First-principles data

## a Si vacancy near the interface of HfO2 on Si(001), 3.1 Å into the Si from interface 1, the upper (001) face of Si against HfO2, at a site bonded to 4 Si
DFT (r2SCAN) results
remark: one site in one model; includes a wider rearrangement of the stack; the carrier is trapped on other atoms nearby; the same calculation in HSE06 missed its lab check
U_eff (q = 0): 0.29 eV